{"compound": "ZnMgSe2", "space_group": "P-4m2, tetragonal", "system": "Pt substitutional on Zn, ordered alloy", "method": "r2SCAN+rVV10", "remark": "the spin is unsure", "Pt local moment for q = -1 (PAW sphere) [Bohr magnetons]": 0.52}